Computed values

compound; space group; case; theory; length of the most stretched W–C bond at 12.5% tensile strain [Å]; length of the most stretched W–C bond at 15% tensile strain [Å]; length of the most stretched W–C bond at 17.5% tensile strain [Å]; length of the most stretched W–C bond at 20% tensile strain [Å]; length of the most stretched W–C bond at 22.5% tensile strain [Å]; length of the most stretched W–C bond at 25% tensile strain [Å]
WC; P-6m2; WC-type structure, in tension along [2-1-10], other stresses relaxed; r2SCAN meta-GGA; 2.288; 2.307; 2.327; 2.349; 2.369; 2.385